Simulation summary

Task: estimate the r²SCAN result for interstitial H near the interface of pseudomorphic Si0.5Ge0.5 on Si(001) (0.0 Å into the Si from interface 1, bonded to 1 Ge + 1 Si at charge +1, bonded to 1 Si at charge -1) (remark: one site in one model; the same calculation in HSE06 missed its lab check).
Answer: energy of the +1/-1 transition level relative to the valence-band edge of Si<sub>0.5</sub>Ge<sub>0.5</sub> 0.02 eV

Q: What does HSE06 give for the oxygen vacancy near the interface between a HfO<sub>2</sub>/SiO<sub>2</sub> stack and Si<sub>0.5</sub>Ge<sub>0.5</sub>(001) strained to the silicon lattice (0.1 Å into the amorphous SiO2 from interface 1, the upper (001) face of Si0.5Ge0.5 against SiO2, at a site bonded to 2 Si) (remark: one site in one model; one charge is only metastable; this method missed its lab check)?
A: The energy of the 0/-1 transition level relative to the valence-band edge of Si<sub>0.5</sub>Ge<sub>0.5</sub> is 2.74 eV, the E<sub>c</sub> − E(0/-1), Si<sub>0.5</sub>Ge<sub>0.5</sub> is -2.01 eV, the thermodynamic transition level ε(0/-1) relative to the valence band maximum of amorphous SiO<sub>2</sub> is 7.23 eV, the E<sub>C</sub> − E<sub>t</sub> (0/-1, a-SiO<sub>2</sub>) is 0.25 eV, the thermodynamic transition level ε(0/-1) relative to the valence band maximum of amorphous HfO<sub>2</sub> is 6.45 eV and the E<sub>C</sub> − E<sub>t</sub> (0/-1, a-HfO<sub>2</sub>) is -0.89 eV.

Task: estimate the HSE06 result for a Ge dangling bond (backed by two Si and one Ge) near the interface of SiO2 on relaxed Si0.5Ge0.5(001) (0.9 Å into the Si0.5Ge0.5 from interface 1) (remark: one site in one model; one charge is only metastable; this method failed its lab check on Si and SiC).
Answer: energy of the +1/0 transition level relative to the valence-band edge of Si<sub>0.5</sub>Ge<sub>0.5</sub> -0.40 eV, E<sub>c</sub> − E(+1/0), Si<sub>0.5</sub>Ge<sub>0.5</sub> 1.33 eV, thermodynamic transition level ε(+1/0) relative to the valence band maximum of amorphous SiO<sub>2</sub> 3.87 eV and E<sub>C</sub> − E<sub>t</sub> (+1/0, a-SiO<sub>2</sub>) 3.60 eV